formula, case, method, remark, "shortest adsorbate–surface H–O distance (H of the adsorbate, O of the surface) [Å]", Hf height of the precursor above the pristine layer's top heavy atom [Å], adsorbate net charge from Bader analysis [e]
amorphous SiO2 surface bearing 4.1 OH groups per nm², "(cyclopentadienyl)tris(dimethylamido)hafnium adsorbed on a full inhibitor layer of 2,2,6,6-tetramethyl-3,5-heptanedione (enol) (bound by Hthd + OH* → C11H19O2* + H2O; 1.4 per nm²), less one molecule per cell,, in-plane cell area 1.45 nm²", r²SCAN+rVV10, one patch of a glass that a learned potential made; the slab has a lower form, 2.25, -0.2, 0.02